Simulation summary

With r2SCAN+rVV10, we obtain for the band of the antisymmetric C-H stretch of CH3 bonded to Si (6 modes per cell) at the reacting site after the step Si-H* + SiMe3(NMe2) → Si-SiMe3* + HNMe2 on (110) face of silicon with one hydrogen atom chemisorbed on each outermost atom (computational cell 1.3 nm² in area) (remark: the product may have lower forms) a harmonic wavenumber of the band's lowest mode of 3091 cm-1 and a harmonic wavenumber of the band's highest mode of 3121 cm-1.
Calculations on the band of the antisymmetric N-H stretch of weakly hydrogen-bonded NH2 bonded to Al (3 modes per cell) at the reacting site after the step N-H* + HfCl4 → N-HfCl3* + HCl on NH2/H-terminated AlN(10-10) (one NH2 on each surface Al, one H on each surface N) (computational cell 0.9 nm² in area) with r2SCAN+rVV10 (remark: noisy force constants; the product may have lower forms) yield a harmonic wavenumber of the band's lowest mode of 3547 cm-1 and a harmonic wavenumber of the band's highest mode of 3553 cm-1.
With r2SCAN+rVV10, we obtain for the band of the rock of CH3 bonded to Si (mixed with the motion of the slab's own bonds; 16 modes per cell) on α-cristobalite SiO2(101) with 4.9 Si-CH3 per nm² (computational cell 1.6 nm² in area) (remark: such values missed their lab check in r2SCAN+rVV10; less sure, as it couples to atoms that were held) a harmonic wavenumber of the band's lowest mode of 797 cm-1, a harmonic wavenumber of the band's highest mode of 835 cm-1, a harmonic wavenumber (as seen by a field normal to the surface) of 809 cm-1 and a harmonic wavenumber (as seen by a field parallel to the surface) of 800 cm-1.
With r2SCAN+rVV10, we obtain for the band of the Ge-H stretch of GeH bonded to three Ge (2 modes per cell) at the reacting site after the step SiH3CH3(g) → SiH2CH3* + H* (at two bonded surface atoms (bare Ge and bare Ge)) on otherwise H-covered Ge(110) (1.4 nm² cell) (remark: the product may have lower forms) a harmonic wavenumber of the band's lowest mode of 2031 cm-1 and a harmonic wavenumber of the band's highest mode of 2040 cm-1.